Computed values

[HSE06] Y2B3C2 [Cmmm, orthorhombic], structure optimized with r2SCAN, axes chosen so that b > c > a: ballistic-limit conductance per cross-sectional area, current crossing the (001) plane = 0.462 ×10¹⁵ S/m², ballistic-limit conductance per cross-sectional area, current crossing the (100) plane = 0.479 ×10¹⁵ S/m², ballistic-limit conductance per cross-sectional area, current crossing the (010) plane = 0.624 ×10¹⁵ S/m², ballistic-limit conductance per cross-sectional area, current crossing the (110) plane = 0.492 ×10¹⁵ S/m², ballistic-limit conductance per cross-sectional area, current crossing the (101) plane = 0.476 ×10¹⁵ S/m², ballistic-limit conductance per cross-sectional area, current crossing the (011) plane = 0.473 ×10¹⁵ S/m²
[r²SCAN+rVV10//rev-vdW-DF2] reaction Ta((CH3)3CNH)(NH)* + H* → Ta(NH)* + (CH3)3CNH2* on N-terminated ε-TaN(10-11) (remark: this method puts whole depositions too far uphill): reaction energy at infinite separation of the adsorbed species = 1.18 eV
[LAK on r²SCAN geometries] amorphous InGaZnO4 (cooled at 3 K/ps), In atom (neighbours O at 2.07, 2.15, 2.16, 2.24 and 2.38 Å; nearest metal Zn at 3.00 Å; 4.3 Å from the defect) at an O vacancy (charge +1; the missing O was bonded to 3 In and 1 Zn; nearest metals In at 2.1 Å, Zn at 2.2 Å, In at 2.6 Å, In at 3.1 Å and In at 3.3 Å) (remark: not checked against measurements; a learned potential made the glass; it may ionize in a larger cell; the isotropic part lacks core polarization; this form is never the stable one in HSE06): ¹¹⁵In Fermi contact hyperfine coupling = 213 MHz, smallest-magnitude eigenvalue of the In-115 hyperfine matrix = 212 MHz, ¹¹⁵In hyperfine coupling tensor principal component (intermediate in magnitude) = 213 MHz, ¹¹⁵In hyperfine interaction along the principal axis of strongest coupling = 215 MHz
[detailed balance with unit sticking on optB88-vdW//rev-vdW-DF2] NiF2 adsorbate on a Ni/Si-terminated NiSi(010) slab (bulk axes b < a < c) (remark: the same calculation in rev-vdW-DF2 missed its lab check on binding energies; some starts fell apart, so it may be short-lived): log10 of the rate constant for desorption in s⁻¹ at 200 °C = -17.5, log10 of the rate constant for desorption in s⁻¹ at 300 °C = -11.6, log10 of the rate constant for desorption in s⁻¹ at 400 °C = -7.4
[RPBE//rev-vdW-DF2] AlH2Cp adsorbed on Al/Rh-terminated RhAl(110) (remark: the same calculation in rev-vdW-DF2 missed its lab check on binding energies; some starts fell apart, so it may be short-lived): harmonic Gibbs free energy of adsorption at 10 Pa and 200 °C = -0.33 eV, harmonic Gibbs free energy of adsorption at 10 Pa and 300 °C = -0.03 eV, harmonic Gibbs free energy of adsorption at 10 Pa and 400 °C = 0.27 eV
[r²SCAN+rVV10] supported Cu_6 cluster on Mo(110) with a half-monolayer (2×1) adlayer of O in 3-fold hollows, most stable isomer lying flat on the surface: shortest Cu-Cu bond length in the cluster = 2.30 angstrom, distance to the nearest surface O atom = 1.96 angstrom, overall charge state of the cluster from Bader charge analysis = 0.88 e, total Hirshfeld spin moment of the cluster = 0.0 Bohr magnetons, metal–support adhesion energy of the whole cluster, with the free cluster held in its adsorbed shape (positive if bound) = 8.94 eV
[LC-ωPBE-D3(BJ)/SMD//B3LYP-D4 with no outer waters and a literature proton hydration energy] the aqueous equilibrium [SnCl2(OH)4]²⁻ + Cl⁻ + H⁺ ⇌ [SnCl3(OH)3]²⁻ + H2O (remark: not checked against measurements, and ωB97M-V/SMD's mean absolute error on binding constants is 8.1 log units): decimal logarithm of the equilibrium constant K at 25 °C = 13.1
[PBEsol ΔSCF on r²SCAN+rVV10 geometries] clean TiN(100) surface, Cl atom (bonded to Ta) of intact adsorbed TaCl5, surface concentration Γ = 0.86 nm⁻² (remark: its lab check passed, but had no case like this; a charge-transfer final state, so the main line may lie higher): Cl 2p3/2 core-level binding energy (CLBE, Fermi-level reference, aligned to one measured peak) = 197.99 eV
[r²SCAN-D4//PBE0-D3(BJ)] gaseous Pd(EtCp)2 (remark: a ground state's spin is unsure): ES − ET = -0.7 kJ/mol
[ωB97M-V//ωB97X-D3(BJ)] unimolecular decomposition of the free MoOCl4 cation to O + MoCl4⁺ (remark: not checked against measurements): 0 K dissociation energy = 3.12 eV
[LAK ΔSCF on r²SCAN geometries] amorphous mixed oxide of indium, gallium and zinc in the atomic proportions 2:1:1, In atom (with a share of the trapped electrons; neighbours O at 2.14, 2.18, 2.18 and 2.35 Å; nearest metal In at 2.80 Å; 4.04 Å from the defect) at interstitial H (charge -1; as a hydroxyl; nearest metals In at 2.6 Å, In at 2.7 Å, Zn at 2.8 Å, Ga at 2.8 Å and Zn at 3.2 Å) (remark: not checked against measurements; a learned potential made the glass; it may ionize in a larger cell; metals trap two of the electrons, and in HSE06 such forms are almost never as stable as charge +1; without the cell's charged background, about 0.2 eV higher per unit of positive charge): In 3d BE shift vs. mean In BE of the defect-free film = -0.78 eV
[rev-vdW-DF2] surface reaction H2(ad) → 2 H(ad) on Ru(0001) with coadsorbed cyclopentadienyl at 2.5 nm⁻², lateral cell area: 1.59 nm²: r‡(H–H), breaking bond = 1.03 angstrom, abs(ν_imag) at the TS, rigid slab = 171 cm⁻¹, net QTAIM charge on the adsorbate in the transition state = -0.14 e
[r²SCAN+rVV10] free-standing HfO2 slab (parent phase: non-polar orthorhombic Pbcn, orientation: (100), cation layers: 6), Miller indices refer to a 4.9 × 5.7 × 5.2 Å cell, 1 O per 30 Å² cell on each surface replaced by 2 F each (remark: not checked against measurements): percentage change from bulk in the separation of cation layers 1 and 2 (labelled from the surface inwards, mean of upper and lower faces) = 0.2 %, percentage change from bulk in the separation of cation layers 2 and 3 (labelled from the surface inwards, mean of upper and lower faces) = 0.1 %, percentage change from bulk in the separation of cation layers 3 and 4 (labelled from the surface inwards, mean of upper and lower faces) = -0.1 %
[PBE0-D3(BJ)/SMD//B3LYP-D4] Ge(SiH3)2F-SiH3 + HO2⁻ reaction in aqueous solution (Ge–Si bond oxidation, SiGe cluster model), stepwise oxidative pathway, 1 M etchant, 3 added explicit waters (remark: this method missed its lab check; no saddle was found, so a constrained structure stands in for it): free energy of the Si–O bond-forming transition state TS1 relative to the isolated reactants at 25 °C = 26.9 kJ/mol
[r²SCAN+rVV10 with HSE06 band edges] 2H-MoTe2, As incorporated on the Mo sublattice (AsMo) (remark: such peaks were too low in GaN; this method missed its lab check on levels): emission peak energy for radiative hole capture in charge state -1 = 0.62 eV
[r²SCAN+rVV10//rev-vdW-DF2] reaction Al(acac)Cl* → AlCl* + acac* on Al-terminated RuAl(100), acac: acetylacetonate (remark: the same calculation in rev-vdW-DF2 missed its lab check): activation energy (Ea) relative to the adsorbed reactant state = 2.32 eV